According to RPBE//r2SCAN+rVV10, the reaction N-H* + N-Sn(NMe2)3* → (N)2Sn(NMe2)2* + HNMe2 (later ligand exchange; following N-H* + Sn(NMe2)4 → N-Sn(NMe2)3* + HNMe2; the grafted Sn is bonded to one NH of the surface) on β-Si3N4(0001) with respective NH2 and NH surface densities of 6.0 and 6.0 nm⁻² (1.50 nm² cell) (remark: r2SCAN+rVV10 missed its lab check on barriers; may be largely strain) has an activation barrier of 1.32 eV and a reverse barrier (from the adsorbed products) of 1.06 eV. At the DFT (r2SCAN) level, an O atom (bonded to 4 In; 3.49 Å from the defect) at interstitial H (charge +1; as a hydroxyl; nearest metals Zn at 2.5 Å, Zn at 2.5 Å, In at 2.7 Å, In at 2.7 Å and In at 2.8 Å) in amorphous In-Zn oxide (In:Zn = 5:1) (remark: such values missed their lab check; a learned potential made the glass) shows a quadrupole coupling C_Q of ¹⁷O of 2.17 MHz and a field-gradient asymmetry η of 0.38.